crystal & space group & system & theory & remark & result \\
\hline
a-SiO$_{2}$ with a low mass density & - & one Kr atom, bottleneck geometry for a single cell: centre to nearest atom of the empty glass 2.58 Å, ring composition 9 Si and 9 O, shortest guest–glass separation Kr···O 2.88 Å & transition-state theory on r²SCAN+rVV10 & not checked against measurements; the glass is a bond-switching model; uncertain by an order of magnitude or more; a real film may be far more permeable & log10 permeability coefficient (mol m⁻¹ s⁻¹ Pa⁻¹) for that cell at 200 °C, dilute gas -16.0; log10 permeability coefficient (mol m⁻¹ s⁻¹ Pa⁻¹) for that cell at 400 °C, dilute gas -15.4; log10 permeability coefficient (mol m⁻¹ s⁻¹ Pa⁻¹) for that cell at 900 °C, dilute gas -14.6 \\
IrCl3(a) + BH2(a) → IrCl2(a) + BH2Cl(a) on an Ir(111) surface & - & - & r²SCAN+rVV10//rev-vdW-DF2 & the same calculation in rev-vdW-DF2 missed its lab check; only an estimate, as no saddle converged; further bonds break past the saddle & barrier height from the separately adsorbed reactants 0.63 eV \\
AlMe2Cl adsorbed on hydroxylated monoclinic ZrO2(001), with 7.5 bridging OH per nm² & - & not dissociated, surface concentration 0.93E14 cm-2 & r²SCAN+rVV10 & - & net charge of the adsorbed species by Bader partitioning 0.08 e; ΔE$_{vac}$ on adsorption 0.31 eV \\
bare Mo(110) & - & band of the rock of CH3 bonded to C (mixed with the twist of CH2 bonded to C and S; the higher in wavenumber of 2 such; one mode per cell) at the reacting site after the step EtSH → SEt* + H* (EtSH dissociates at a bond to H), 1.1 nm² cell & PBEsol & such values missed their lab check in r2SCAN+rVV10; the product may have lower forms & harmonic vibrational frequency 1193 1/cm \\
diamond cubic Si & Fd-3m & Rh on Si's site, charge 0, spin 1/2, about C3v symmetry, nucleus: Rh with 4 Si at 2.30 to 2.34 Å, part of the defect, 2.34 Å from the atom with the most spin & DD-PBE0 on HSE06 geometries & sensitive to the k-mesh & net spin within the atom's Voronoi cell 0.215 electrons \\
amorphous phase of In-Ga-Zn-O with 2:3:1 cation stoichiometry & - & O atom (bonded to 1 Ga and 3 Zn; 2.95 Å from the defect) at interstitial H (charge +1; as a hydroxyl; nearest metals Ga at 2.4 Å, In at 2.4 Å, Zn at 2.5 Å, Ga at 2.6 Å and Ga at 2.9 Å) & LAK on r²SCAN geometries & such values missed their lab check; a learned potential made the glass & nuclear quadrupole coupling constant C_Q of ¹⁷O -1.96 MHz \\
amorphous phase of In-Ga-Zn-O with 1:1:2 cation stoichiometry & - & O atom (neighbours Zn at 1.86 Å (which has 3 O), Zn at 2.06 Å (5 O), Zn at 2.08 Å (4 O), Zn at 2.18 Å (4 O); 3.28 Å from the defect) at an O vacancy (charge +1; the missing O was bonded to 2 In and 2 Zn; nearest metals Zn at 2.0 Å, In at 2.1 Å, In at 2.3 Å, Zn at 2.5 Å and In at 3.2 Å) & HSE06 on r²SCAN geometries & a learned potential made the glass; this form is never the stable one in HSE06 & l = 0 component of the spin population in the atom's PAW augmentation sphere 0.003 electrons; p-orbital spin population in the atom's PAW sphere 0.033 electrons \\
amorphous In-Ga oxide (In:Ga = 3:1) & - & In atom (neighbours O at 2.01, 2.07, 2.09 and 2.10 Å; nearest metal Ga at 3.23 Å; 4.42 Å from the defect) at an O vacancy (charge +1; the missing O was bonded to 3 In and 1 Ga; nearest metals Ga at 1.7 Å, In at 1.9 Å, In at 2.4 Å, In at 3.2 Å and Ga at 3.4 Å) & HSE06 on r²SCAN geometries & not checked against measurements; a learned potential made the glass; it may ionize in a larger cell; this method's Ga and In couplings were 30 to 70% too small in two measured radicals; the isotropic part lacks core polarization; this form is never the stable one in HSE06 & isotropic hyperfine interaction with the indium-115 nucleus 180 MHz; principal ¹¹⁵In hyperfine coupling constant of least magnitude 174 MHz; second-strongest principal hyperfine coupling to the indium-115 nucleus 175 MHz; principal value of A(¹¹⁵In) with the largest magnitude 190 MHz \\
gaseous NiO & - & name: nickel monoxide & B2GP-PLYP-D3(BJ)//ωB97X-D3(BJ) & the singlet is spin-contaminated, so the true gap is probably about twice this; spin-contaminated & E$_{el}$(S = 0) − E$_{el}$(S = 1) 0.80 eV \\
Si(110) surface with its remaining dangling bonds terminated by H & - & reaction I* + H* → HI(g) (recombinative desorption) at two top atoms that surface each other across a trough (Si-I and Ge-H), slab model with a 1.25 nm² lateral cell & r²SCAN+rVV10 & this method missed its lab check on barriers; no saddle was found & reaction barrier 2.89 eV \\
Cu2O(100) with 5.6 bridging OH per nm² (a model of copper's native oxide) & - & reaction O-H* + Hf(NMe2)4 → O-Hf(NMe2)3* + HNMe2 (Hf(NMe2)4 = tetrakis(dimethylamido)hafnium) at a full inhibitor layer of bis(dimethylamino)dimethylsilane (bound by SiMe2(NMe2)2 + H* → SiC4H12N* + C2H7N; 1.4 per nm²), less one molecule per cell,, 1.43 nm² cell & r²SCAN+rVV10 & not checked against measurements; an unconfirmed saddle & transition-state energy referenced to the reactants at infinite separation -1.51 eV; energy barrier with respect to the adsorbed state 0.04 eV \\
SiHCH$_{3}$ adsorbed on Ni-terminated δ-Ni$_{2}$Si(100) (axes b < a < c) & - & - & RPBE//rev-vdW-DF2 & the same calculation in rev-vdW-DF2 missed its lab check & reaction energy to form it from the gases CH$_{4}$, SiH$_{4}$ and H$_{2}$ -0.42 eV \\